DFT results

HSE06-D3(BJ)//r2SCAN+rVV10 predicts that the reaction Al-O-H* + SiCl4 → Al-O-SiCl3* + HCl (next cycle's ligand exchange; following O-H* + AlMe3 → O-AlMe2* + CH4 and then O-AlMe2* + H2O → O-AlMe(OH)* + CH4 and then O-AlMe(OH)* + H2O → O-Al(OH)2* + CH4; the grafted Al is bonded to one O and one OH of the surface) on (101) face of α-cristobalite (SiO2) bearing 4.9 single silanols (≡Si–OH) per square nanometre (in-plane supercell area of 1.63 nm²) (remark: not checked against measurements; the starting surface has a lower form) has an adsorption energy before reaction (negative if bound) of -0.58 eV, a reaction energy (from the separated reactants to the separated products) of -0.83 eV, a reaction energy (from the separated reactants to the adsorbed products, before desorption) of -1.11 eV and a desorption energy of the gaseous product of 0.28 eV.